DFT results

According to r²SCAN, Sc migration by the vacancy mechanism in Ni2Al3 (space group P-3m1) (starting from Sc on Ni's site and a vacancy of Ni, whose lowest pair has Sc moved to Al's site) has a Sc magnetic moment in the lowest-energy configuration of 0 μB, a relaxation volume in the lowest-energy state of 11.6 Å^3, a shortest Sc-Ni distance in the lowest-energy state of 2.50 Å and a shortest Sc-Al distance in the lowest-energy state of 2.74 Å.